DFT results

compound; space group; system; functional; remark; result
indium gallium antimonide InGa₃Sb₄; Pmn2₁, no. 31; (210)-oriented surface; r2SCAN; -; ionization potential 4.70 eV
ThHfN2; R-3m; -; r2SCAN; -; "shear modulus 144 GPa; Young's modulus 354 GPa"
Ca₂Cd₁₅Al₂Si₆O₃₂; P-1, no. 2; -; an optimally tuned hybrid with spin-orbit coupling; -; computed band gap 4.22 eV
mercury beryllium telluride HgBe₃Te₄; P-43m, no. 215; (331)-oriented surface; r2SCAN+rVV10; may be polar; surface energy 0.55 J/m²
Co3Pt; Pmma; -; r2SCAN; -; energy of formation -0.05 eV per atom
ZnSnP2; Cm; -; r2SCAN; -; net moment 0.00 μB per atom
copper magnesium aluminum telluride CuMg₂AlTe₄; I-4, no. 82; (102)-oriented surface; r2SCAN; -; surface energy 0.39 J/m²
Ga8BiAs7; F-43m; -; r2SCAN; -; energy of formation -0.36 eV per atom
strontium terbium molybdenum oxide Sr₂TbMoO₆; C2/m, no. 12; -; r2SCAN+U; -; "density 6.21 g/cm³; energy above competing phases 7 meV/atom"
yttrium scandium nitride Y₄ScN₅; C2/m, no. 12; -; r2SCAN+rVV10; -; bulk modulus 177 GPa
tungsten nitride W₇N₈; Ama2, no. 40; -; r2SCAN; -; "largest atomic moment 0.45 μB; magnetisation 0.00 T; size of the spin polarisation at Fermi level 0.00 %; lead of parallel spins over the best other order -99 meV per magnetic atom"
KNaBaCu₄O₈; Pmmn, no. 59; -; r2SCAN+U; -; energy of formation -1.24 eV per atom
thallium scandium zirconium nitride Tl₂Sc₃Zr₂N₄; P-3m1, no. 164; -; r2SCAN; -; "density 7.99 g/cm³; energy above competing phases 109 meV/atom; cohesive energy 5.76 eV/atom; states at Fermi level 0.35 per eV per atom"
K8Sr8PbSn7HCl38F; P1; -; r2SCAN+rVV10; -; "density 3.38 g/cm³; energy above competing phases 33 meV/atom; cohesive energy 3.75 eV/atom"
Hf₄C₃Bi₂; R-3m, no. 166; -; r2SCAN; -; "density 11.75 g/cm³; energy above competing phases -24 meV/atom; cohesive energy 6.72 eV/atom; states at Fermi level 0.18 per eV per atom"
nickeline (NiAs); -; -; PBEsol; -; "shear modulus 53 GPa; Young's modulus 143 GPa"
CaHf7O15; P1; -; r2SCAN; -; energy of formation -3.71 eV per atom
GeSi₇; R-3m, no. 166; -; the study of doping limits (r2SCAN, against HSE06's band edges); -; "n-type doping limit below the conduction-band bottom -1.20 eV; p-type doping limit above the valence-band top -1.44 eV"
chalcopyrite BeCN₂; -; -; r2SCAN+rVV10; -; volume 6.1 Å³ per atom
BAs₃N; P-3, no. 147; -; r2SCAN; -; energy of formation -0.53 eV per atom
GeSi₄Br₂ (0001) surface; P-3m1, no. 164; -; r2SCAN+D4; -; surface energy 0.10 J/m²
zirconium nickel silicide ZrNi₄Si₂; P4₂/mnm, no. 136; (210)-oriented surface, spin-paired calculation; r2SCAN; -; work function 4.24 eV
NiNb2O6; P42/mnm; (210) surface; r2SCAN+U; -; surface energy 1.23 J/m²
Hf₁₀CuC₈S₄; P2/m, no. 10; -; r2SCAN; -; "density 10.57 g/cm³; energy above competing phases 36 meV/atom; cohesive energy 7.29 eV/atom; states at Fermi level 0.11 per eV per atom"